Calculations on a WB2/Si (110) stack with r²SCAN with HSE06 band edges (remark: this method failed its lab check) yield an n-SBH of 0.46 eV and a p-SBH of 0.66 eV.